Simulation summary

We ran r2SCAN on K substituting for Sr (KSr) in Sr2Ca2Au in C2/m, no. 12 (site fraction 1/12) (remark: doubtful: the cells may differ in a second way, such as a distortion that only some of them made, so their differences needn't come from the stated change) and found that its lattice parameter a is 8.468 Å, its lattice constant b is 13.87 Å, its length of lattice vector c is 8.067 Å, its d_avg (doped site to nearest atom) is 3.315 Å and its relative change in volume per atom is 1.031 %.

When the (100) surface plane of Cs3VO2S2 in Imm2, no. 44 (film 9.8 angstroms in thickness) is calculated with PBEsol, the IP is 4.46 eV.

We ran WC on Cu2AgInTiSe4 in P-42m and found that its effective mass of electrons is 0.73 m0.

When WPt3Cu2 in P4/mmm is calculated with r2SCAN, the lattice parameter a is 2.784 Å, the length of lattice vector c is 10.93 Å, the calculated density is 17.57 g/cc, the average nearest-neighbor distance ⟨dNN⟩ is 2.661 Å and the smallest interatomic separation is 2.616 Å.

When the (11-20) surface plane of RhAl3S6 in R-3, no. 148 (film 6.0 angstroms in thickness) is calculated with rev-vdW-DF2, the IP is 5.83 eV.

We ran r2SCAN on HgZn5Se6 in P1, no. 1 and found that its lattice parameter a is 4.044 Å, its lattice constant b is 6.668 Å and its length of lattice vector c is 10.77 Å.

We ran WC on a neutral N-on-C antisite (NC) (next to 6 Hf) in ordered Hf1.5Ti0.5CN in P4/mmm, no. 123 (32-site supercell) and found that its mean density of states in a window of roughly ±0.4 eV centred on EF is 0.303 states/eV per atom.

When a neutral Nb vacancy (site 2 of 7) in Nb13W3 in Amm2 (32-atom cell, Nb-rich) is calculated with PET-OMat-S (machine-learned potential), the defect formation enthalpy ΔHf is 3.01 eV.